Simulation summary

compound, symmetry, case, theory, remark, result, experimental value
CSi₇, "P3m1, #156", -, GFN1-xTB (tight binding), -, density of states within about 0.2 eV of the Fermi level 0.045 states/eV per atom, -
alpha-Bi2Pd, C2/m, started as P-1, DFT-LDA, -, density of states within about 0.2 eV of the Fermi level 0.377 states/eV per atom, -
Cu₆PtGa, "P4/mmm, #123", (110) in-plane biaxial strain of -2%, RPBE, -, density of states within about 0.2 eV of the Fermi level 0.346 states/eV per atom, -
VNbCN, "P3m1, #156", (0001) in-plane biaxial strain of -3%, r2SCAN meta-GGA, -, "density of states within about 0.2 eV of the Fermi level 0.436 states/eV per atom; mean Fermi velocity 3.735 10⁵ m/s; energy relative to the unstrained cell 41.27 meV/atom; mean in-plane stress, positive in tension -23.16 GPa", -
alpha-NiS, P63/mmc, "+2% biaxial strain in the (0001) plane, other dimensions held", RPBE, -, "density of states within about 0.2 eV of the Fermi level 0.760 states/eV per atom; mean Fermi velocity 3.289 10⁵ m/s; energy relative to the unstrained cell 10.40 meV/atom; mean in-plane stress, positive in tension 5.684 GPa", -
PbSi₃, "R3m, #160", -, DFT (PBE), -, density of states within about 0.2 eV of the Fermi level 0.109 states/eV per atom, -
Si₂C₃, "R3m, #160", -, DFT-LDA, -, density of states within about 0.2 eV of the Fermi level 0.133 states/eV per atom, -
Ba₂TiVS₆, "P3̄m1, #164", (0001) in-plane biaxial strain of -1%, r2SCAN meta-GGA, doubtful, density of states within about 0.2 eV of the Fermi level 0.241 states/eV per atom; spin polarisation near the Fermi level 46.14 %, -
Cr₃GaO, "Pm3̄m, #221", at the lattice parameters of Cr₃GaN, SCAN, -, density of states within about 0.2 eV of the Fermi level 0.825 states/eV per atom; spin polarisation near the Fermi level 1.90 %; largest spin moment on one atom 1.053 μB, -
Tl, "P6₃/mmc, #194", (0001) in-plane biaxial strain of -0.5%, DFT (PBEsol), -, "density of states within about 0.2 eV of the Fermi level 0.412 states/eV per atom; mean Fermi velocity 11.64 10⁵ m/s; energy relative to the unstrained cell 0.303 meV/atom; mean in-plane stress, positive in tension -0.317 GPa", -
ErCoMnSi₂, "I4̄m2, #119", -, DFT (PBEsol), not the ground state, density of states within about 0.2 eV of the Fermi level 2.382 states/eV per atom; spin polarisation near the Fermi level -82.97 %; largest spin moment on one atom 2.549 μB, -
Ti₅C₂N₃, "R3̄m, #166", -, DFT (PBE), -, density of states within about 0.2 eV of the Fermi level 0.318 states/eV per atom, -
NbV, "Cmmm, #65", (010) in-plane biaxial strain of -2.4%, LAK, -, "density of states within about 0.2 eV of the Fermi level 1.379 states/eV per atom; mean Fermi velocity 4.359 10⁵ m/s; energy relative to the unstrained cell 17.95 meV/atom; mean in-plane stress, positive in tension -7.054 GPa", -
LiLaBi₂, "P4/nmm, #129", uniaxially strained by -1.5% along [110], DFT (PBE), doubtful, density of states within about 0.2 eV of the Fermi level 0.296 states/eV per atom, -
Nb₃Mo₃PtAl, "Pmm2, #25", -, PW91, -, density of states within about 0.2 eV of the Fermi level 1.140 states/eV per atom, -
HfSi₄C₄Sn, "R3m, #160", -, rev-vdW-DF2, -, density of states within about 0.2 eV of the Fermi level 0.277 states/eV per atom, -
TaWS₂Se₂, "P3m1, #156", (0001) in-plane biaxial strain of -3%, DFT-LDA, -, density of states within about 0.2 eV of the Fermi level 0.460 states/eV per atom, -
La₂ScTiO₆, "P4/mmm, #123", -, DFT (PBE), -, density of states within about 0.2 eV of the Fermi level 0.411 states/eV per atom, -
Sr₂TiNbO₆, "I4/m, #87", "biaxially strained by +3% in the (001) plane, cell otherwise fixed", DFT (PBEsol), -, "density of states within about 0.2 eV of the Fermi level 0.224 states/eV per atom; energy relative to the unstrained cell 25.16 meV/atom; mean in-plane stress, positive in tension 10.59 GPa", -
VPbS₂, "P6₃/mmc, #194", -, rev-vdW-DF2, -, density of states within about 0.2 eV of the Fermi level 0.398 states/eV per atom, -
LiVNBr, "P6̄m2, #187", at the lattice parameters of LiVNCl, DFT-LDA, -, density of states within about 0.2 eV of the Fermi level 0.507 states/eV per atom; spin polarisation near the Fermi level -14.48 %; largest spin moment on one atom 0.674 μB, -
AgGa₃, "Cmmm, #65", -, DFT (PBE), -, density of states within about 0.2 eV of the Fermi level 0.354 states/eV per atom; mean Fermi velocity 11.34 10⁵ m/s, -
Fe₂NF, "R3̄m, #166", -, DFT (PBEsol), -, density of states within about 0.2 eV of the Fermi level 0.629 states/eV per atom; mean Fermi velocity 2.250 10⁵ m/s; spin polarisation near the Fermi level -49.83 %; largest spin moment on one atom 1.409 μB, -
Nb₄AsP₃, "Cm, #8", (001) in-plane biaxial strain of +1%, DFT-LDA, doubtful, density of states within about 0.2 eV of the Fermi level 0.164 states/eV per atom, -
PbCuO2, P4/nmm, -0.8% biaxial strain in the (001) plane, DFT-LDA, -, "density of states within about 0.2 eV of the Fermi level 0.265 states/eV per atom; energy relative to the unstrained cell 1.553 meV/atom; mean in-plane stress, positive in tension -2.249 GPa", -
ScAu₂, "P6/mmm, #191", pressure: 3 GPa, DFT (PBEsol), -, density of states within about 0.2 eV of the Fermi level 0.795 states/eV per atom; mean Fermi velocity 4.395 10⁵ m/s, -
NbMo, "Cmmm, #65", -, SCAN, -, density of states within about 0.2 eV of the Fermi level 0.600 states/eV per atom; mean Fermi velocity 7.890 10⁵ m/s, -
YScGa₂N₄, "P4/mmm, #123", at the lattice parameters of YScAl₂N₄, DFT (PBEsol), doubtful, density of states within about 0.2 eV of the Fermi level 0.056 states/eV per atom, -
InAuAl₂P₄, "Pmm2, #25", "-2.4% uniaxial deformation along [010], cell otherwise fixed", DFT (PBEsol), -, "density of states within about 0.2 eV of the Fermi level 0.310 states/eV per atom; energy relative to the unstrained cell 4.064 meV/atom; uniaxial stress, positive in tension -2.695 GPa", -
NiFe, "Pm3̄m, #221", -, MS2, -, density of states within about 0.2 eV of the Fermi level 1.056 states/eV per atom; mean Fermi velocity 3.607 10⁵ m/s; spin polarisation near the Fermi level -71.09 %; largest spin moment on one atom 2.856 μB, "Fe0.5Ni0.5 (alloy, Fm-3m): ordered moment 2.54 μB (single crystal, for Fe, 300 K, disordered, neutron scattering)"
NbWAs₂P₂, "Cm, #8", uniaxially strained by -3% along [001], DFT (PBEsol), -, "density of states within about 0.2 eV of the Fermi level 0.448 states/eV per atom; energy relative to the unstrained cell 10.08 meV/atom; uniaxial stress, positive in tension -6.548 GPa", -
FeCo₃PdNi₃, "P4̄m2, #115", uniaxially strained by +1.2% along [001], DFT-LDA, -, density of states within about 0.2 eV of the Fermi level 1.164 states/eV per atom; spin polarisation near the Fermi level -65.34 %; largest spin moment on one atom 2.516 μB, -